Computed values

Compound, System, Theory, Remark, Stable charge state at the VBM of amorphous Si₃N₄ [e], Stable defect charge for the Fermi level at the bottom of the conduction band of amorphous Si₃N₄ [e]
N on O's site near the interface of SiO2 on Si3N4, "0.3 Å into the amorphous SiO2 from interface 2, at a site bonded to 2 Si", TASK, one site in one model; shallow levels aren't counted, 0.00, -1